Computed values

| Compound | Functional | Remark | Thermodynamic threshold energy at 0 K [eV] |
|---|---|---|---|
| electron-impact cracking of BH₂(OH) gas to BH₂⁺ + OH + 2e⁻ | PBE0-D3(BJ)//ωB97X-D3(BJ) | not checked against measurements | 14.77 |
| gas-phase dissociative ionization e⁻ + Ta(NtBu)Br3 → TaBr3 + NtBu⁺ (rearranged) + 2 e⁻ | PBE0-D3(BJ)//ωB97X-D3(BJ) | not checked against measurements; a ground state's spin is unsure | 12.18 |
| gas-phase electron-impact dissociative ionization IrO + e⁻ → O⁺ + Ir + 2e⁻ | r²SCAN-D4//ωB97X-D3(BJ) | not checked against measurements; includes a large, rough spin-orbit shift; a ground state's spin is unsure | 18.62 |
| SnF₂Cl⁻ + Cl dissociation channel of electron attachment to an isolated SnF₂Cl₂ molecule | B2GP-PLYP-D3(BJ)//ωB97X-D3(BJ) | not checked against measurements | -0.66 |
| gas-phase electron-impact dissociative ionization TeBr₃ + e⁻ → Br⁺ + TeBr₂ + 2e⁻ | B2GP-PLYP-D3(BJ)//ωB97X-D3(BJ) | not checked against measurements | 12.79 |
| gas-phase dissociative ionization e⁻ + MoCl2(OEt) → MoCl(OEt) + Cl⁺ + 2 e⁻ | CCSD(T)//ωB97X-D3(BJ) | not checked against measurements | 17.11 |
| the gas-phase dissociative ionization e⁻ + ScH2(OH) → ScH2 + OH⁺ + 2 e⁻ | CCSD(T)//ωB97X-D3(BJ) | not checked against measurements | 18.78 |
| gas-phase dissociative ionization e⁻ + Mo(NtBu)(NH2) → Mo(NH2)⁺ + NtBu + 2 e⁻ | r²SCAN-D4//ωB97X-D3(BJ) | not checked against measurements | 11.35 |